A surface Mo atom (bonded to H and 10 Mo; level with the adsorbate-free surface's top heavy atom; one of 3 alike) beside the adsorbed product of the step aniline → NHPh* + H* (aniline dissociates at a bond to H) on pristine Mo(110) (coverage 0.89 per nm²) was studied in PBEsol ΔSCF on r2SCAN+rVV10 geometries (remark: its lab check passed, but had no case like this; the product may have lower forms), where its Fermi-referenced Mo 3d5/2 XPS binding energy calibrated to a single measured peak equals 227.71 eV and its Mo 3d5/2 BE shift from the substrate signal equals -0.18 eV.